Simulation summary

According to rev-vdW-DF2, the reaction AlH3F* → AlH3* + F* on Al-terminated D023-ZrAl3(110) has a Al-F distance in the transition state (breaking bond) of 2.51 Å, a magnitude of the transition state's imaginary frequency (rigid slab) of 93 cm-1, a net Bader charge on the adsorbate in the transition state of -1.81 e and a zero-point correction to the forward barrier of -0.01 eV.

According to rev-vdW-DF2, the reaction AlH(CH3)2F* → AlH(CH3)2* + F* on Al/Ru-terminated RuAl(110) (remark: the barrier may be too low, as DFT didn't follow the whole path) has a Al-F distance in the transition state (breaking bond) of 3.14 Å, a magnitude of the transition state's imaginary frequency (rigid slab) of 24 cm-1, a net Bader charge on the adsorbate in the transition state of -0.68 e and a zero-point correction to the forward barrier of 0.00 eV.

At the rev-vdW-DF2 level, the surface reaction Al(CH$_{3}$)F_ads → Al(CH$_{3}$)_ads + F_ads on single-crystal Rh(100) shows a Al-F distance in the transition state (breaking bond) of 2.47 Å, a magnitude of the transition state's imaginary frequency (rigid slab) of 193 cm-1, a net Bader charge on the adsorbate in the transition state of 0.63 e and a zero-point correction to the forward barrier of 0.03 eV.